{"formula": "MgGeO3", "sg": "Pbca", "case": "-1.5% biaxial strain in the (001) plane", "xc": "PET-OMAD-S (machine-learned potential)", "elastic strain energy [meV atom⁻¹]": 3.294, "mean in-plane normal stress in the tension-positive convention [GPa]": -3.140}